Compound; Symmetry; Case; Functional; Remark; Isotropic ²⁷Al HFCC [MHz]; ²⁷Al anisotropic hyperfine constant b (A∥ = a + 2b) [MHz]
wurtzite AlN; P63mc; Ti on Al's site next to Zn on Al's site, charge -1, spin 1/2, about Cs symmetry, nucleus: Al with 4 N at 1.87 to 1.91 Å, 3.19 Å from the atom with the most spin, mean of 2 alike; DD-PBE0 on HSE06 geometries; the isotropic part lacks core polarization; 9.60; 0.94